{"compound": "gas-phase reaction MoCp2 + SiF(OH)(OSiH3)2 → MoH(OSiF(OSiH3)2)Cp2", "system": "second reactant: a molecular model of a silanol beside a fluoride; surface modeled: silica", "method": "r2SCAN-D4//ωB97X-D3(BJ)", "remark": "not checked against measurements", "enthalpy of activation at 298 K (singlet pathway, from separated reactants) [kJ mol⁻¹]": 3.2}
{"compound": "the gas-phase protolysis RhF5I + HI → RhF4I2 + HF", "method": "PBE0-D3(BJ)//ωB97X-D3(BJ)", "remark": "the same calculation in ωB97M-V missed its lab check on activation energies; spin-contaminated; a ground state's spin is unsure; a far lower saddle may exist", "transition-state enthalpy relative to the free reactants at 298 K for the quartet pathway [kJ mol⁻¹]": -85.3}
{"compound": "protolysis reaction AlH(CH₃)₂(g) + CH₃C(O)OH(g) → Al(CH₃C(O)O)(CH₃)₂(g) + H₂(g)", "method": "PW6B95-D3(BJ)//ωB97X-D3(BJ)", "remark": "the same calculation in ωB97M-V missed its lab check on activation energies", "enthalpy of activation at 298 K (singlet pathway, from separated reactants) [kJ mol⁻¹]": -115.5}
{"compound": "the gas-phase protolysis SiCl3CH3 + HCl → SiCl4 + CH4", "method": "PW6B95-D3(BJ)//ωB97X-D3(BJ)", "remark": "the same calculation in ωB97M-V missed its lab check on activation energies", "enthalpy of activation at 298 K (singlet pathway, from separated reactants) [kJ mol⁻¹]": 204.6}
{"compound": "protolytic elimination of HBr from SiBr₂I₂ + HI to form SiBrI₃ in the gas phase", "method": "ωB97M-V//ωB97X-D3(BJ)", "remark": "this method missed its lab check on activation energies", "enthalpy of activation at 298 K (singlet pathway, from separated reactants) [kJ mol⁻¹]": 175.9}
{"compound": "protolytic elimination of CH₃OH from TaH₃(CH₃O)₂ + H₂ to form TaH₄(CH₃O) in the gas phase", "method": "PBE0-D3(BJ)//ωB97X-D3(BJ)", "remark": "the same calculation in ωB97M-V missed its lab check on activation energies; the saddle lies below the separated products", "enthalpy of activation at 298 K (singlet pathway, from separated reactants) [kJ mol⁻¹]": 132.9}
{"compound": "gas-phase abstraction Ir(EtCp)(CO)2 + O → Ir(cyclo[C(CHCH3)CHCHCHCH])(CO)2 + OH", "method": "ωB97M-V//ωB97X-D3(BJ)", "remark": "this method missed its lab check on activation energies", "298 K activation enthalpy for the triplet channel measured from the separated-reactant asymptote [kJ mol⁻¹]": -29.0}
{"compound": "protolytic elimination of HCl from GeCl₃NH₂ + NH₃ to form GeCl₂(NH₂)₂ in the gas phase", "method": "ωB97M-V//ωB97X-D3(BJ)", "remark": "this method missed its lab check on activation energies; the saddle lies below the separated products", "enthalpy of activation at 298 K (singlet pathway, from separated reactants) [kJ mol⁻¹]": 31.6}